DFT results

| Compound | System | Functional | Remark | Dissociation energy at 0 K [eV] |
|---|---|---|---|---|
| the gas-phase dissociation Ir(acac)(chd)⁻ → Ir(acac)⁻ + chd | acac: acetylacetonato, chd: 1,3-cyclohexadiene | ωB97M-V//ωB97X-D3(BJ) | not checked against measurements; a ground state's spin is unsure | 3.58 |
| AlH<sub>2</sub>(OH<sub>2</sub>)⁺ → AlH<sub>2</sub>⁺ + H<sub>2</sub>O (gas phase) | - | ωB97M-V//ωB97X-D3(BJ) | not checked against measurements | 2.10 |